First-principles data

1. antipolar orthorhombic (Pbca) HfO2, clamped to the polar phase's (011) plane at +1% biaxial strain, in its own lowest orientation: HSE06 on r2SCAN+rVV10 geometries (remark: not checked against measurements) energy relative to the polar Pca21 film -8.2 meV per formula unit